pristine Rh(111), C atom (in C2H6N; bonded to 3 H and N; one of 2 alike) of reacted Sn(NMe2)4 (split into C6H18N3Sn (on Rh) and C2H6N (on Rh)), areal coverage of 1.01 per square nanometer / r2SCAN ΔSCF on r2SCAN+rVV10 geometries (remark: its lab check passed, but had no case like this; other products may be lower) / C 1s BE (vs. E_F, one-point calibration to experiment): 285.25 eV
(101) surface of α-cristobalite SiO2 with Si-CH3 groups at a coverage of 4.9 nm⁻², surface C atom (bonded to 3 H, and to F of the adsorbate; 0.8 Å above the adsorbate-free surface's top heavy atom) beside reacted F2 (split into CH3F (with CH3 from the slab, with no bond to the surface) and F (on Si)), areal coverage of 0.61 per square nanometer / HSE06 ΔSCF on r2SCAN+rVV10 geometries (remark: its lab check passed, but had no case like this; other products may be lower) / C 1s XPS binding energy referred to the vacuum level of the surface before adsorption and calibrated to a single measured peak: 292.01 eV
bare Si(100), with buckled dimers (p(2×2)), C atom (bonded to 3 H and N; C-N 1.48 Å; one of 5 alike) of intact adsorbed HfCp(NMe2)3, coverage 0.85 per nm² / HSE06 ΔSCF on r2SCAN+rVV10 geometries (remark: its lab check passed, but had no case like this; partly dissociated, with a bond stretched by over 18%) / C 1s XPS binding energy referred to the vacuum level of the surface before adsorption and calibrated to a single measured peak: 291.16 eV
Mo(110), with half a layer of O in threefold hollows (2×1), C atom (bonded to H and 2 C, and to 2 Mo of the surface) of intact adsorbed (benzene)(1,3-cyclohexadiene)ruthenium, coverage 0.89 per nm² / r2SCAN ΔSCF on r2SCAN+rVV10 geometries (remark: its lab check passed, but had no case like this; partly dissociated, with a bond stretched by over 18%; at best metastable, as a reacted form is lower) / C 1s BE (vs. E_F, one-point calibration to experiment): 284.06 eV
hydroxylated (0001) surface of wurtzite ZnO with 5.6 bridging OH groups per nm², C atom (in C2H6In; bonded to 3 H and In; one of 2 alike) of the adsorbed product of the step O-H* + InMe3 → O-InMe2* + CH4, areal coverage of 0.92 per square nanometer / PBEsol ΔSCF on r2SCAN+rVV10 geometries (remark: its lab check passed, but had no case like this; the slab has an unscreened polarization field; the slab's own field lowers the top's lines by roughly 0.2 eV against the substrate's; the product may have lower forms) / C 1s XPS binding energy referred to the vacuum level of the surface before adsorption and calibrated to a single measured peak: 287.18 eV
bare NiAl(110), C atom (bonded to H and 2 C, and to Ni of the surface) of intact adsorbed MgCp2, coverage 1.08 per nm² / PBEsol ΔSCF on r2SCAN+rVV10 geometries (remark: its lab check passed, but had no case like this; partly dissociated, with a bond stretched by over 18%) / C 1s BE (vs. E_F, one-point calibration to experiment): 284.14 eV
H-terminated Si0.5Ge0.5(100)-(2×1) (one H per dimer atom), C atom (in C9H24HfN3; bonded to 3 H and C; one of 3 alike) of the adsorbed product of the step Si-H* + Hf(NEtMe)4 → Si-Hf(NEtMe)3* + HNEtMe, areal coverage of 0.82 per square nanometer / PBEsol ΔSCF on r2SCAN+rVV10 geometries (remark: its lab check passed, but had no case like this; one random arrangement of the alloy; the product may have lower forms) / C 1s XPS binding energy referred to the vacuum level of the surface before adsorption and calibrated to a single measured peak: 289.85 eV
bare W(110), C atom (bonded to 2 C and N, and to W of the surface) of intact adsorbed aniline, coverage 0.88 per nm² / r2SCAN ΔSCF on r2SCAN+rVV10 geometries (remark: its lab check passed, but had no case like this) / C 1s BE (vs. E_F, one-point calibration to experiment): 285.80 eV
hydroxylated monoclinic HfO2(-111), with 2.3 terminal OH and 2.3 bridging OH per nm², C atom (bonded to N and 3 C; one of 2 alike) of intact adsorbed SiH2(NHtBu)2, coverage 0.76 per nm² / r2SCAN ΔSCF on r2SCAN+rVV10 geometries (remark: its lab check passed, but had no case like this) / C 1s XPS binding energy referred to the vacuum level of the surface before adsorption and calibrated to a single measured peak: 290.73 eV
pristine Ir(111), C atom (bonded to 2 H and 2 C; one of 2 alike) of intact adsorbed Ru(EtCp)2, areal coverage of 0.98 per square nanometer / r2SCAN ΔSCF on r2SCAN+rVV10 geometries (remark: its lab check passed, but had no case like this; partly dissociated, with a bond stretched by over 18%; at best metastable, as a reacted form is lower; the hole is probably overscreened in this small cell; a charge-transfer final state, so the main line may lie higher) / C 1s BE (vs. E_F, one-point calibration to experiment): 285.73 eV
gaseous dicobalt hexacarbonyl tert-butylacetylene (CCTBA), C atom (bonded to H, C and 2 Co), isolated molecule / PBEsol ΔSCF on r2SCAN+rVV10 geometries / C 1s CEBE (vs. vacuum, calibrated to one measured line): 290.38 eV / shift in C 1s core ionisation energy relative to carbon attached to 4 H in CH4 gas: -0.46 eV
amorphous Al2O3 surface with OH at an areal density of 7.2 nm⁻², C atom (bonded to 3 H and C) of intact adsorbed HNEtMe, areal coverage of 0.90 per square nanometer / PBEsol ΔSCF on r2SCAN+rVV10 geometries (remark: one small patch, and a learned potential made the glass; the surface is metastable, as it has a lower form) / C 1s XPS binding energy referred to the vacuum level of the surface before adsorption and calibrated to a single measured peak: 290.58 eV
NH2/NH-terminated β-Si3N4(0001) with 6.0 NH2 nm⁻² and 6.0 NH nm⁻², C atom (in C2H5Zn; bonded to 3 H and C) of the adsorbed product of the step N-H* + ZnEt2 → N-ZnEt* + C2H6, areal coverage of 0.67 per square nanometer / HSE06 ΔSCF on r2SCAN+rVV10 geometries (remark: its lab check passed, but had no case like this; the product may have lower forms) / C 1s XPS binding energy referred to the vacuum level of the surface before adsorption and calibrated to a single measured peak: 288.75 eV
pristine C54 TiSi2(001), C atom (bonded to H, 2 C and Co; one of 5 alike) of intact adsorbed CoCp(CO)2, areal coverage of 0.64 per square nanometer / r2SCAN ΔSCF on r2SCAN+rVV10 geometries (remark: its lab check passed, but had no case like this; the thin slab distorts; the surface is metastable, as it has a lower form; at best metastable, as a reacted form is lower; a bond of the surface opens) / C 1s BE (vs. E_F, one-point calibration to experiment): 284.88 eV
bare non-crystalline InGaZnO4, C atom (in C5HF6O2; bonded to 3 F and C; one of 2 alike) of reacted hexafluoroacetylacetone (enol) (split into C5HF6O2 (on In and Zn) and H (on O)), areal coverage of 0.86 per square nanometer / r2SCAN ΔSCF on r2SCAN+rVV10 geometries (remark: its lab check passed, but had no case like this; one small patch, and a learned potential made the glass; other products may be lower; less sure, as electrons probably drifted into a level that the hole pulls down) / C 1s XPS binding energy referred to the vacuum level of the surface before adsorption and calibrated to a single measured peak: 298.12 eV
pristine RuAl (110) facet, C atom (in CH3; bonded to 3 H, and to 2 Ru and Al of the surface) of reacted SiMe3(OMe) (split into C3H9OSi (on Al and Ru) and CH3 (on Al and Ru)), areal coverage of 1.00 per square nanometer / r2SCAN ΔSCF on r2SCAN+rVV10 geometries (remark: its lab check passed, but had no case like this; other products may be lower) / C 1s BE (vs. E_F, one-point calibration to experiment): 284.17 eV
pristine Ru(0001), C atom (bonded to 2 H, N and C; one of 2 alike) of intact adsorbed SiMe3(NEt2), areal coverage of 0.99 per square nanometer / RPBE ΔSCF on r2SCAN+rVV10 geometries (remark: its lab check passed, but had no case like this) / C 1s BE (vs. E_F, one-point calibration to experiment): 285.67 eV
pristine TiN (100) facet, C atom (in C9H17HfN2; bonded to H, 2 C and Hf; one of 5 alike) of the adsorbed product of the step HfCp(NMe2)3 → Hf(C5H5)(NMe2)2* + NMe2*, areal coverage of 0.86 per square nanometer / r2SCAN ΔSCF on r2SCAN+rVV10 geometries (remark: its lab check passed, but had no case like this; the program warned about the relaxation's electronic state; the product may have lower forms) / C 1s BE (vs. E_F, one-point calibration to experiment): 285.39 eV
bare Cu(111), C atom (in C2H5Zn; bonded to 2 H, C and Zn) of reacted ZnEt2 (split into C2H5Zn (on Cu) and C2H5 (on Cu)), coverage 0.67 per nm² / RPBE ΔSCF on r2SCAN+rVV10 geometries (remark: its lab check passed, but had no case like this; other products may be lower) / C 1s BE (vs. E_F, one-point calibration to experiment): 283.30 eV
TiO2(001) (anatase, hydroxylated, terminal OH at 4.7 nm⁻²), C atom (in C2F3O2; bonded to 3 F and C) of the adsorbed product of the step OH* + CF3COOH → O2CCF3* + H2O, areal coverage of 0.78 per square nanometer / HSE06 ΔSCF on r2SCAN+rVV10 geometries (remark: its lab check passed, but had no case like this; the real surface's full reconstruction is left out; the product may have lower forms) / C 1s XPS binding energy referred to the vacuum level of the surface before adsorption and calibrated to a single measured peak: 297.89 eV